Calculated properties

At the DFT (r2SCAN) level, CuMo2O7 [P2/c] shows an energy of formation of -1.76 eV per atom.
At the DFT (r2SCAN) level, MoNb3V8 [P3m1] shows an energy of formation of -0.05 eV per atom.